Calculated properties

## InGaZnO₄ [P2/m, No. 10], oxygen divacancy, cation-ordered cell, pair of O sites: 2 Ga + 2 Zn neighbours, average bond length 1.99 Å, and 2 Ga + 2 Zn neighbours, average bond length 1.99 Å, M = 1 μB at charge +1, M = 0 μB at charge 0, metastable structure in charge state +1
DD-r²SCAN results
remark: one charge is never the lowest (negative U)
transition level above valence band (+1/0): 2.97 eV
transition level below conduction band (+1/0): 1.11 eV

## amorphous SiO2 with 4.1 OH per nm², reaction O-H* + MoCl5 → O-MoCl4* + HCl at a full inhibitor layer of trimethoxy(propyl)silane (bound by Si(nPr)(OMe)3 + H* → SiC5H13O2* + CH4O; 2.8 per nm²), 1.45 nm² cell
r²SCAN+rVV10 results
remark: not checked against measurements; a higher saddle may lie on the way; one patch of a glass that a learned potential made; the slab has a lower form
transition-state energy (relative to the separated reactants): 2.46 eV
activation barrier (from the adsorbed state): 3.01 eV
shift of the transition-state energy by the inhibitor (inhibited less uninhibited surface, each at its best site): 2.88 eV